HfFeGe [P4/nmm, #129] / DFT (r2SCAN) / formation energy: -0.55 eV/atom
Fe2RuIr6 [P-1] / DFT (r2SCAN) / elastic constant C45: -3.6 GPa / elastic constant C46: 13.7 GPa / elastic constant C56: 2.1 GPa